Simulation summary

* thortveitite-type Mg2P2O7: hybrid DFT (HSE06) calculated energy band gap 7.54 eV